Crystal & System & Functional & Remark & Result \\
\hline
free-standing HfO$_2$ slab (parent phase: polar orthorhombic Pca21, orientation: (011), cation layers: 8) & polar direction c, strained -1.5% along both in-plane directions, no surface passivation, sides designated by the polarization of the bulk-truncated slab & r2SCAN+rVV10 & not checked against measurements; the film left that phase as it relaxed, and what it became depends on the search & surface excess energy per unit area, averaged over both sides and referenced to the equally strained crystal 1.750 J m⁻²; energy with respect to strain-free monoclinic bulk (P21/c) 556.5 meV per cation; difference in vacuum energy level, positively poled face minus negatively poled face 0.00 eV \\
free-standing Hf$_{0.5}$Zr$_{0.5}$O$_2$ slab (parent phase: polar orthorhombic Pca21, orientation: (001), cation layers: 6) & polar axis: c, cation order: alternating Hf/Zr planes, cell: 1×2 (53 Å²), adsorbates per cell: 3 OH⁻ (positive face) and 3 H⁺ (negative face) & PBEsol on r2SCAN+rVV10 geometries & not checked against measurements; includes the effect of the field from its faces' net charge & surface excess energy per unit area relative to the parent crystal and gaseous H$_2$O at 0 K, averaged over both sides 0.748 J m⁻²; formation energy relative to monoclinic P21/c bulk and gas-phase H$_2$O at 0 K 261.6 meV per cation \\
free-standing ZrO$_2$ slab (parent phase: polar orthorhombic Pca21, orientation: (111), cation layers: 5) & biaxially strained by +3%, bare surfaces, polar axis [001] & one-shot HSE06 on r2SCAN+rVV10 orbitals and geometries & not checked against measurements; includes the effect of the field from its faces' net charge & surface excess energy per unit area, averaged over both sides and referenced to the equally strained crystal 1.271 J m⁻²; energy with respect to strain-free monoclinic bulk (P21/c) 507.2 meV per cation \\